{"formula": "LiNbO2", "sg": "R3m", "case": "Mo substituting for Nb, 1 in 13", "xc": "r²SCAN", "substitution energy E_sub [eV]": 3.17}
{"formula": "orthorhombic MnFe5PtPd", "sg": "Amm2", "case": "Ir_Pt, 1/4 substitution", "xc": "PET-OMat-S (machine-learned potential)", "substitution energy E_sub [eV]": 0.23}